Formula & Case & Functional & Remark & lg of the substrate-to-substrate uptake rate ratio, Ru(0001) divided by Al2O3, T = 150 °C \\
\hline
bare Ru(0001) as against amorphous Al2O3 with 7.2 × 10¹⁴ OH/cm² & initial uptake of bis(ethylcyclopentadienyl)ruthenium after the inhibitor (dimethylamino)trimethylsilane (100 Pa; a layer with a one-molecule gap in each cell wherever it stays), partial pressure of the precursor: 10 Pa & transition-state theory on optB88-vdW//r2SCAN+rVV10 (no better than guessing on published processes) & r2SCAN+rVV10 missed its lab check on sticking probabilities; first steps on ideal surfaces, not a film's selectivity; one patch of a glass that a learned potential made; the slab has a lower form; this approach missed its lab check on selectivity; uptake on Ru(0001) may be too high & 25.6 \\